Relaxed structures from a DFT study of Si on P's site in GaP (F-43m)

They can include metastable forms and reference structures, such as a clean host or a free molecule. Learned potentials proposed many of the starting structures, and made any amorphous part.

A periodic cell (Ga128P127Si, net moment 1 μB), relaxed in r2SCAN:
256
Lattice="-10.9039 10.9039 10.9039 10.9039 -10.9039 10.9039 10.9039 10.9039 -10.9039" pbc="T T T"
Ga 10.875 8.189 -8.188
Ga 8.178 10.899 -8.169
P 6.811 6.811 -6.811
P 12.253 6.811 -6.81
P 9.521 9.53 -6.793
P 6.812 12.267 -6.812
Ga 5.448 5.451 -5.45
Ga 10.9 5.449 -5.449
Ga 8.162 8.18 -5.438
Ga 5.45 10.903 -5.449
P 6.814 4.088 -4.088
P 12.265 4.085 -4.084
P 4.087 6.815 -4.087
P 9.537 6.813 -4.086
P 6.803 9.541 -4.077
Ga 5.452 2.725 -2.725
Ga 10.901 2.723 -2.723
Ga 16.352 2.727 -2.726
Ga 2.727 5.453 -2.724
Ga 8.176 5.451 -2.724
Ga 13.627 5.454 -2.729
Ga 5.445 8.179 -2.719
Ga 10.902 8.178 -2.729
Ga 2.724 10.905 -2.724
Ga 8.176 10.904 -2.726
Ga 5.451 13.628 -2.726
P 1.368 1.366 -1.366
P 6.814 1.362 -1.362
P 12.266 1.361 -1.361
P 17.72 1.36 -1.36
P 4.09 4.091 -1.363
P 9.54 4.089 -1.362
P 14.991 4.089 -1.362
P 1.362 6.815 -1.362
P 6.813 6.816 -1.362
P 12.266 6.815 -1.363
P 4.084 9.542 -1.358
P 9.54 9.541 -1.364
P 1.362 12.268 -1.362
P 6.814 12.266 -1.362
P 4.09 14.991 -1.366
Ga 5.442 0.001 -0.001
Ga 10.9 -0.001 0.002
Ga 16.354 -0.004 0.004
Ga 2.733 2.725 0.005
Ga 8.176 2.726 0
Ga 13.627 2.725 0.001
Ga 0.002 5.452 0.004
Ga 5.453 5.453 0.001
Ga 10.903 5.452 0
Ga 2.724 8.178 0.003
Ga 8.178 8.179 -0.001
Ga 0 10.907 0.002
Ga 5.451 10.905 0.001
Ga 2.724 13.634 0
Si 1.378 -1.379 1.379
P 6.812 -1.362 1.362
P 12.265 -1.364 1.364
P 17.719 -1.365 1.366
P -1.368 1.366 1.37
P 4.109 1.382 1.374
P 9.539 1.362 1.364
P 14.992 1.362 1.363
P 1.364 4.087 1.366
P 6.825 4.1 1.363
P 12.265 4.089 1.363
P -1.363 6.815 1.363
P 4.088 6.815 1.364
P 9.544 6.819 1.362
P 1.362 9.541 1.364
P 6.814 9.541 1.363
P -1.364 12.268 1.364
P 4.088 12.268 1.364
P 1.361 14.995 1.363
Ga 5.436 -2.719 2.72
Ga 10.901 -2.726 2.726
Ga 16.355 -2.728 2.729
Ga 2.714 0.027 2.716
Ga 8.173 0 2.726
Ga 13.628 -0.003 2.726
Ga 0.004 2.725 2.734
Ga 5.464 2.741 2.724
Ga 10.902 2.725 2.726
Ga 16.353 2.724 2.728
Ga -2.725 5.453 2.728
Ga 2.727 5.451 2.729
Ga 8.184 5.458 2.726
Ga 13.628 5.451 2.727
Ga 0.001 8.178 2.726
Ga 5.451 8.178 2.726
Ga 10.905 8.178 2.726
Ga -2.726 10.905 2.726
Ga 2.725 10.906 2.726
Ga 8.178 10.903 2.725
Ga -0.001 13.634 2.726
Ga 5.449 13.633 2.725
Ga 2.718 16.371 2.72
P 6.81 -4.086 4.087
P 12.267 -4.088 4.089
P 9.539 -1.363 4.089
P 14.992 -1.363 4.09
P 4.092 -1.35 4.094
P 1.373 1.382 4.111
P 6.816 1.366 4.091
P 12.264 1.359 4.085
P -1.364 4.091 4.092
P 4.091 4.092 4.093
P 9.541 4.089 4.088
P 14.991 4.088 4.088
P -4.089 6.815 4.088
P 1.362 6.815 4.089
P 6.815 6.816 4.089
P 12.266 6.815 4.09
P -1.36 9.542 4.085
P 4.087 9.54 4.089
P 9.541 9.541 4.089
P 1.362 12.268 4.089
P 6.814 12.266 4.089
P -1.367 14.991 4.091
P 4.085 14.997 4.087
Ga 5.447 -5.448 5.448
Ga 10.902 -5.449 5.45
Ga 2.718 -2.719 5.437
Ga -0.003 0.001 5.444
Ga 13.628 2.719 5.446
Ga -2.72 8.178 5.446
Ga 5.448 10.905 5.45
Ga 8.174 -2.724 5.451
Ga 13.629 -2.725 5.453
Ga 5.454 0.003 5.455
Ga 10.902 -0.001 5.452
Ga -2.726 2.725 5.453
Ga 2.723 2.741 5.466
Ga 8.178 2.727 5.453
Ga 10.903 5.45 5.451
Ga -5.452 5.451 5.45
Ga -0.001 5.453 5.455
Ga 5.452 5.454 5.453
Ga 2.724 8.178 5.453
Ga 8.178 8.176 5.451
Ga -5.451 10.903 5.451
Ga -0.001 10.904 5.452
Ga -2.728 13.628 5.453
Ga 2.723 13.633 5.45
P 6.814 -6.815 6.816
P 12.269 -6.812 6.812
P 4.085 -4.086 6.812
P 9.54 -4.089 6.815
P 1.361 -1.362 6.813
P 6.818 -1.363 6.82
P 12.266 -1.363 6.816
P -1.364 1.362 6.816
P 4.09 1.366 6.818
P 9.54 1.362 6.816
P 14.99 1.362 6.815
P -4.09 4.088 6.815
P 1.361 4.1 6.827
P 6.814 4.089 6.816
P 12.265 4.078 6.804
P -6.813 6.811 6.813
P -1.363 6.816 6.815
P 4.087 6.816 6.817
P 9.54 6.813 6.814
P -4.079 9.541 6.804
P 1.362 9.541 6.816
P 6.811 9.537 6.812
P -6.814 12.267 6.814
P -1.363 12.266 6.816
P 4.088 12.266 6.815
Ga 10.904 -8.172 8.172
Ga 8.176 -5.45 8.178
Ga 5.449 -2.724 8.175
Ga 10.904 -2.724 8.179
Ga 2.724 0 8.174
Ga 8.179 0.002 8.181
Ga -0.002 2.726 8.178
Ga 5.451 2.727 8.18
Ga 10.902 2.727 8.178
Ga 13.627 5.439 8.163
Ga -2.726 5.451 8.177
Ga 2.724 5.458 8.185
Ga 8.177 5.451 8.179
Ga -5.44 8.18 8.163
Ga -0.002 8.179 8.179
Ga 5.449 8.176 8.18
Ga 10.908 8.17 8.179
Ga -8.171 10.899 8.179
Ga -2.728 10.904 8.178
Ga 2.723 10.903 8.179
Ga 8.17 10.903 8.172
P 9.543 -6.817 9.544
P 6.814 -4.089 9.542
P 4.088 -1.363 9.541
P 9.542 -1.363 9.543
P 1.362 1.362 9.54
P 6.814 1.362 9.542
P -1.363 4.089 9.542
P 4.087 4.089 9.542
P 9.54 4.088 9.542
P -4.088 6.813 9.538
P 1.361 6.819 9.546
P 6.812 6.813 9.541
P 12.277 6.794 9.522
P -6.795 9.53 9.522
P -1.365 9.541 9.542
P 4.088 9.541 9.542
P 9.536 9.534 9.538
Ga 10.885 -10.887 10.887
Ga 8.17 -8.172 10.905
Ga 5.448 -5.449 10.903
Ga 2.725 -2.726 10.902
Ga 8.178 -2.724 10.905
Ga 0 -0.001 10.902
Ga 5.451 -0.001 10.904
Ga -2.725 2.723 10.902
Ga 2.724 2.725 10.903
Ga 8.177 2.726 10.904
Ga -5.45 5.449 10.902
Ga 5.45 5.45 10.905
Ga -0.002 5.452 10.905
Ga 10.901 5.46 10.903
Ga -8.19 8.189 10.877
Ga -2.731 8.178 10.904
Ga 2.724 8.178 10.907
Ga 8.178 8.17 10.909
P 6.811 -6.812 12.271
P 4.087 -4.088 12.269
P 1.362 -1.364 12.267
P 6.814 -1.363 12.267
P -1.362 1.361 12.267
P 4.084 1.359 12.266
P -4.086 4.085 12.267
P 1.362 4.089 12.267
P 6.803 4.078 12.267
P -6.812 6.811 12.254
P -1.365 6.815 12.267
P 4.088 6.815 12.268
P 9.521 6.794 12.278
Ga 5.452 -2.725 13.631
Ga 2.724 -0.003 13.63
Ga 0 2.725 13.629
Ga 5.445 2.719 13.63
Ga 8.162 5.439 13.628
Ga -2.73 5.454 13.629
Ga 2.725 5.451 13.63
P 4.088 -1.364 14.994
P 1.362 1.362 14.993
P 6.813 1.362 14.992
P -1.364 4.089 14.993
P 4.087 4.088 14.993
Ga 2.727 -2.728 16.357
Ga 0.002 -0.004 16.356
Ga -2.728 2.727 16.354
Ga 2.727 2.724 16.355
P 1.364 -1.365 17.721
P -1.361 1.36 17.721

A periodic cell (Ga128P127Si, charge -1), relaxed in r2SCAN:
256
Lattice="-10.9039 10.9039 10.9039 10.9039 -10.9039 10.9039 10.9039 10.9039 -10.9039" pbc="T T T"
Ga 10.911 8.186 -8.186
Ga 8.192 10.904 -8.178
P 6.814 6.813 -6.813
P 12.254 6.803 -6.802
P 9.528 9.529 -6.802
P 6.816 12.266 -6.816
Ga 5.452 5.453 -5.453
Ga 5.453 10.905 -5.452
Ga 10.91 5.445 -5.445
Ga 8.171 8.185 -5.445
P 6.814 4.089 -4.088
P 12.267 4.08 -4.08
P 4.088 6.815 -4.088
P 9.538 6.813 -4.089
P 6.805 9.541 -4.08
P 4.088 12.266 -4.089
Ga 5.451 2.725 -2.725
Ga 10.905 2.721 -2.721
Ga 16.356 2.725 -2.725
Ga 2.727 5.45 -2.726
Ga 8.178 5.453 -2.727
Ga 13.631 5.452 -2.728
Ga 5.447 8.179 -2.721
Ga 10.904 8.179 -2.733
Ga 2.724 10.906 -2.725
Ga 8.177 10.905 -2.728
Ga 5.45 13.631 -2.725
P 6.813 1.362 -1.361
P 12.267 1.359 -1.359
P 17.718 1.365 -1.365
P 4.087 4.087 -1.361
P 9.541 4.088 -1.362
P 14.992 4.09 -1.362
P 1.362 6.813 -1.362
P 6.814 6.815 -1.362
P 12.266 6.816 -1.365
P 4.084 9.542 -1.359
P 9.541 9.541 -1.365
P 1.363 12.269 -1.362
P 6.815 12.266 -1.362
P 4.09 14.993 -1.365
P 1.375 17.707 -1.375
Ga 0.007 -0.008 0.008
Ga 5.437 0 0
Ga 10.901 -0.002 0.002
Ga 16.362 -0.001 0.001
Ga 2.725 2.712 0
Ga 8.175 2.726 -0.001
Ga 13.631 2.725 0.001
Ga 0.001 5.445 0.001
Ga 5.451 5.45 -0.001
Ga 10.904 5.453 -0.002
Ga 2.724 8.176 0.002
Ga 8.178 8.179 -0.002
Ga 0.001 10.906 0.002
Ga 5.451 10.906 0.001
Ga 2.724 13.637 0.001
Ga -0.001 16.37 0
Si 1.362 -1.363 1.363
P 6.808 -1.363 1.363
P 12.266 -1.363 1.363
P 17.724 -1.363 1.363
P 4.101 1.375 1.375
P 9.538 1.362 1.363
P 14.994 1.362 1.363
P 1.362 4.083 1.363
P 6.823 4.098 1.363
P 12.266 4.089 1.363
P -1.363 6.813 1.363
P 4.088 6.813 1.363
P 9.544 6.819 1.362
P 1.362 9.541 1.363
P 6.814 9.541 1.363
P -1.363 12.269 1.363
P 4.088 12.269 1.363
P 1.362 14.999 1.363
P -1.376 17.707 1.375
Ga 5.437 -2.726 2.726
Ga 10.901 -2.724 2.725
Ga 16.362 -2.725 2.725
Ga 2.717 -0.008 2.718
Ga 8.17 -0.001 2.725
Ga 13.631 -0.002 2.725
Ga -0.001 2.712 2.726
Ga 5.458 2.733 2.719
Ga 10.902 2.725 2.725
Ga 16.357 2.726 2.728
Ga 2.724 5.445 2.725
Ga -2.727 5.45 2.728
Ga 8.182 5.456 2.725
Ga 13.628 5.453 2.728
Ga 0.001 8.176 2.725
Ga 5.451 8.176 2.725
Ga 10.905 8.179 2.728
Ga -2.726 10.906 2.725
Ga 2.724 10.906 2.725
Ga 8.178 10.903 2.728
Ga 0.001 13.637 2.725
Ga 5.451 13.632 2.728
Ga 2.725 16.37 2.726
P 6.813 -4.088 4.088
P 12.267 -4.085 4.085
P 4.101 -1.351 4.101
P 9.538 -1.363 4.088
P 14.994 -1.363 4.088
P 1.375 1.375 4.101
P 6.814 1.365 4.091
P 12.265 1.359 4.085
P -1.362 4.087 4.088
P 4.09 4.089 4.091
P 9.541 4.09 4.089
P 14.992 4.088 4.089
P -4.089 6.815 4.089
P 1.363 6.813 4.088
P 6.815 6.815 4.089
P 12.266 6.816 4.091
P -1.36 9.542 4.085
P 4.084 9.54 4.085
P 9.541 9.541 4.091
P -4.09 12.266 4.089
P 1.362 12.269 4.088
P 6.814 12.266 4.089
P -1.365 14.993 4.091
P 4.087 14.994 4.088
Ga 10.905 -5.447 5.448
Ga 2.725 -2.726 5.438
Ga -0.001 0 5.438
Ga 13.628 2.721 5.448
Ga -2.722 8.179 5.448
Ga 5.447 10.902 5.448
Ga 5.451 -5.451 5.452
Ga 8.175 -2.728 5.452
Ga 13.631 -2.725 5.451
Ga 5.458 -0.007 5.459
Ga 10.902 -0.001 5.451
Ga -2.726 2.725 5.452
Ga 2.718 2.733 5.459
Ga 8.176 2.725 5.451
Ga -5.454 5.453 5.453
Ga -0.002 5.45 5.452
Ga 5.45 5.451 5.451
Ga 10.902 5.452 5.454
Ga 2.724 8.176 5.451
Ga 8.177 8.176 5.454
Ga -5.453 10.905 5.454
Ga 0.001 10.906 5.451
Ga -2.725 13.631 5.451
Ga 2.727 13.632 5.452
P 6.814 -6.815 6.815
P 12.267 -6.806 6.806
P 4.087 -4.088 6.814
P 9.541 -4.089 6.814
P 1.362 -1.363 6.809
P 6.823 -1.363 6.824
P 12.266 -1.363 6.815
P -1.362 1.362 6.814
P 4.09 1.365 6.815
P 9.541 1.362 6.816
P -4.089 4.089 6.815
P 1.362 4.098 6.824
P 6.815 4.089 6.815
P 12.266 4.08 6.806
P -6.814 6.813 6.815
P -1.363 6.815 6.814
P 4.088 6.815 6.816
P 9.542 6.816 6.817
P -4.081 9.541 6.806
P 1.362 9.541 6.815
P 6.805 9.541 6.806
P -6.817 12.266 6.817
P -1.363 12.266 6.816
P 4.088 12.266 6.814
Ga 10.91 -8.171 8.171
Ga 8.178 -5.453 8.179
Ga 5.451 -2.728 8.176
Ga 10.904 -2.728 8.179
Ga 2.724 -0.001 8.171
Ga 8.182 -0.002 8.183
Ga -0.002 2.726 8.176
Ga 5.45 2.725 8.177
Ga 10.902 2.728 8.178
Ga 13.622 5.445 8.172
Ga -2.727 5.453 8.179
Ga 2.724 5.456 8.183
Ga 8.178 5.453 8.179
Ga -5.446 8.185 8.172
Ga -0.002 8.179 8.179
Ga 5.453 8.176 8.178
Ga 10.903 8.178 8.192
Ga -8.178 10.904 8.192
Ga -2.728 10.905 8.178
Ga 2.727 10.903 8.179
Ga 8.171 10.897 8.171
P 12.254 -9.529 9.529
P 9.538 -6.815 9.539
P 6.814 -4.089 9.542
P 4.088 -1.363 9.539
P 9.544 -1.364 9.545
P 1.363 1.362 9.539
P 6.815 1.362 9.542
P -1.363 4.088 9.542
P 4.088 4.09 9.542
P 9.542 4.09 9.542
P -4.09 6.813 9.539
P 1.362 6.819 9.545
P 6.816 6.816 9.542
P -6.803 9.529 9.529
P -1.366 9.541 9.542
P 4.091 9.541 9.542
P 9.528 9.553 9.529
Ga 8.171 -8.171 10.911
Ga 5.447 -5.447 10.906
Ga 2.724 -2.724 10.902
Ga 8.178 -2.728 10.905
Ga 0.001 -0.002 10.902
Ga 5.451 -0.001 10.902
Ga -2.722 2.721 10.906
Ga 2.724 2.725 10.902
Ga 8.177 2.728 10.903
Ga -5.446 5.445 10.911
Ga -0.002 5.453 10.905
Ga 5.453 5.452 10.903
Ga -8.186 8.186 10.912
Ga -2.734 8.179 10.905
Ga 2.727 8.179 10.906
Ga 8.192 8.178 10.904
P 9.528 -9.529 12.255
P 6.805 -6.806 12.267
P 4.084 -4.085 12.268
P 1.362 -1.363 12.267
P 6.814 -1.363 12.267
P -1.36 1.359 12.268
P 4.084 1.359 12.266
P -4.081 4.08 12.267
P 1.362 4.089 12.267
P 6.805 4.08 12.267
P -6.803 6.803 12.255
P -1.366 6.816 12.267
P 4.091 6.816 12.267
Ga 5.45 -2.725 13.632
Ga 2.724 -0.002 13.632
Ga 0.001 2.725 13.632
Ga 5.447 2.721 13.629
Ga 8.171 5.445 13.623
Ga -2.728 5.452 13.632
Ga 2.727 5.453 13.629
P 4.088 -1.363 14.995
P 1.362 1.362 14.995
P -1.363 4.09 14.993
P 4.088 4.088 14.993
Ga 2.724 -2.725 16.363
Ga 0.001 -0.001 16.363
Ga -2.725 2.725 16.357
Ga 2.727 2.726 16.358
P 1.362 -1.363 17.725
P -1.365 1.365 17.719
